| Compound | Symmetry | Theory | Remark | Result |
|---|---|---|---|---|
| ordered Al1.5In0.5BN3 | P1 | PET-OMat-S (machine-learned potential) | - | shear modulus (Hill average) 137.3 GPa; Young's modulus (Hill average) 339.9 GPa; highest zone-centre vibration of the computed cell 900.1 cm⁻¹; energy of mixing from AlInN2 and AlBN2 in the Cm structure 50.23 meV/atom; Poisson's ratio (Hill average) 0.238; longitudinal speed of sound in a polycrystal 9.544 km/s |
| ordered Sn0.25Si0.75 | Fmm2 | GGA-PBEsol | - | shear modulus (Hill average) 36.14 GPa; Young's modulus (Hill average) 91.50 GPa |
| Fe4Co2NiPd | Pmma | EAM (force field) | - | shear modulus (Hill average) 43.01 GPa; Young's modulus (Hill average) 117.4 GPa; highest zone-centre vibration of the computed cell 277.5 cm⁻¹; Poisson's ratio (Hill average) 0.365; longitudinal speed of sound in a polycrystal 4.797 km/s; transverse speed of sound in a polycrystal 2.212 km/s |
| MgZn5O6 | Cm | MACE-MPA-0+D3(BJ) (machine-learned potential) | - | shear modulus (Hill average) 39.86 GPa; Young's modulus (Hill average) 109.1 GPa |
| SnSi2Ge3 | Cmc21 | PET-MAD-S 1.6 (machine-learned potential) | - | shear modulus (Hill average) 43.58 GPa; Young's modulus (Hill average) 107.7 GPa; highest zone-centre vibration of the computed cell 398.8 cm⁻¹; energy of mixing from SiGe and SnGe in the P63mc structure 16.00 meV/atom; Poisson's ratio (Hill average) 0.235; Vickers hardness (empirical estimate) 6.581 GPa |
| ordered In0.2Al0.8P0.5Sb0.2As0.3 | Cm | MACE-MPA-0 (machine-learned potential) | - | shear modulus (Hill average) 32.27 GPa; Young's modulus (Hill average) 84.53 GPa; highest zone-centre vibration of the computed cell 408.4 cm⁻¹; energy of mixing from In2Al8P5Sb5 and In2Al8P5As5 in the Cm structure 4.939 meV/atom; Poisson's ratio (Hill average) 0.310; Vickers hardness (empirical estimate) 4.873 GPa |
| zinc-blende CdO | - | GGA-PBE | doubtful | shear modulus (Hill average) 17.73 GPa; Young's modulus (Hill average) 49.98 GPa; elastic constant C11 102.4 GPa; elastic constant C12 87.31 GPa; elastic constant C44 31.04 GPa; Poisson's ratio (Hill average) 0.410 |
| Ta3CP2 | R32 | GGA-PBEsol | - | shear modulus (Hill average) 108.2 GPa; Young's modulus (Hill average) 281.3 GPa; highest zone-centre vibration of the computed cell 420.9 cm⁻¹; energy of mixing from TaP and TaC in the P-6m2 structure 185.1 meV/atom |
| ordered Li2Zn0.5Cd0.5Cl4 | F-43m | PBE+D3 | - | shear modulus (Hill average) 11.79 GPa; Young's modulus (Hill average) 31.71 GPa; highest zone-centre vibration of the computed cell 377.8 cm⁻¹; energy of mixing from Li2ZnCl4 and Li2CdCl4 in the I41/amd structure 4.555 meV/atom; Poisson's ratio (Hill average) 0.345; longitudinal speed of sound in a polycrystal 4.204 km/s |
| Pb3SnSeTe3 | P4/mmm | SevenNet-0 (machine-learned potential) | - | shear modulus (Hill average) 20.93 GPa; Young's modulus (Hill average) 53.44 GPa; elastic constant C11 65.76 GPa; elastic constant C12 40.96 GPa; elastic constant C13 10.77 GPa; elastic constant C33 102.1 GPa |
| ordered In0.4Ga0.6As0.8Sb0.2 | Cm | PET-OMat-S (machine-learned potential) | - | shear modulus (Hill average) 29.46 GPa; Young's modulus (Hill average) 74.08 GPa; Poisson's ratio (Hill average) 0.258; Vickers hardness (empirical estimate) 4.448 GPa; longitudinal speed of sound in a polycrystal 4.149 km/s; transverse speed of sound in a polycrystal 2.371 km/s |
| ordered Ga0.8Al0.2As0.4P0.2Sb0.4 | Cm | PET-OMAD-S+D3(BJ) (machine-learned potential) | - | shear modulus (Hill average) 34.32 GPa; Young's modulus (Hill average) 87.55 GPa; highest zone-centre vibration of the computed cell 367.1 cm⁻¹; energy of mixing from Ga4AlAs3Sb2 and Ga4AlP3Sb2 in the Cm structure 2.718 meV/atom |
| ordered Ge2.5Si0.5N4 | F-43m | GGA-PBEsol | - | shear modulus (Hill average) 181.9 GPa; Young's modulus (Hill average) 441.4 GPa; elastic constant C11 422.4 GPa; elastic constant C12 173.6 GPa |
| ordered Ta0.5Nb0.5N | Imm2 | PET-MAD-S 1.6 (machine-learned potential) | - | shear modulus (Hill average) 214.6 GPa; Young's modulus (Hill average) 509.9 GPa |
| ordered Mo0.5W0.5IrO4 | P-1 | PET-OMat-S (machine-learned potential) | - | shear modulus (Hill average) 86.34 GPa; Young's modulus (Hill average) 230.1 GPa; highest zone-centre vibration of the computed cell 828.0 cm⁻¹; energy of mixing from WIrO4 and MoIrO4 in the P21/c structure -12.44 meV/atom; Poisson's ratio (Hill average) 0.333; longitudinal speed of sound in a polycrystal 6.013 km/s |
| ordered AlAs0.5P0.5 | P21/m | PET-OMAD-S (machine-learned potential) | - | shear modulus (Hill average) 33.36 GPa; Young's modulus (Hill average) 85.78 GPa; highest zone-centre vibration of the computed cell 408.8 cm⁻¹; energy of mixing from AlP and AlAs in the R-3m structure 11.81 meV/atom; Poisson's ratio (Hill average) 0.285; Vickers hardness (empirical estimate) 5.038 GPa |